DFT results

We ran band alignment (HSE06, as a correction to r2SCAN) on tetragonal ordered Hf<sub>0.75</sub>Ti<sub>0.25</sub>O<sub>2</sub> (001) in I-42m (remark: about 0.6 eV less on a face of like energy) and found that its barrier for holes from GaAs by HSE06 is 3.50 eV.